DFT results

WTeSe on PtSeTe; r2SCAN+rVV10 with HSE06 band edges (remark: this method failed a lab check: barrier for holes); valence band discontinuity ΔE_v (positive if higher in PtSeTe): 0.523 eV
GeH/PtSe2 bilayer; r2SCAN+rVV10 with HSE06 band edges (remark: this method failed a lab check: barrier for holes); valence band discontinuity ΔE_v (positive if higher in PtSe2): -0.743 eV
MoTe2/Mo0.5W0.5Se2 bilayer; r2SCAN+rVV10 with HSE06 band edges (remark: this method failed a lab check: barrier for holes); valence band discontinuity ΔE_v (positive if higher in Mo0.5W0.5Se2): -0.339 eV
ZrSeS/HfSeS bilayer; r2SCAN+rVV10 with HSE06 band edges (remark: this method failed a lab check: barrier for holes); valence band discontinuity ΔE_v (positive if higher in HfSeS): 0.102 eV